Simulation summary

Formula, Symmetry, System, Theory, Remark, Result
Zr₅C₂N₃, R3̄m, under +1.5% shear between [112̄0] and [11̄00], PET-OMat-S (machine-learned potential), -, energy relative to the unstrained structure 1.257 meV atom⁻¹; shear stress σ_s 2.151 GPa
ordered ZnS₀.₅Se₀.₅, P4̄m2, under biaxial strain of +0.5% in the (001) plane, CHGNet 0.3.0+D3(BJ) (machine-learned potential), -, energy relative to the unstrained structure 0.093 meV atom⁻¹; average in-plane stress (tensile positive) 0.156 GPa
B27 TiSi, -, under uniaxial strain of +1.6% in the [010] direction, PET-OMat-S (machine-learned potential), -, energy relative to the unstrained structure 2.271 meV atom⁻¹; σ_uniaxial (tensile > 0) 3.104 GPa
BaCaCr2O6, P4/mmm, -2% biaxial strain in the (001) plane, MACE-MPA-0 (machine-learned potential), not the ground state, energy relative to the unstrained structure 7.113 meV atom⁻¹; average in-plane stress (tensile positive) -4.799 GPa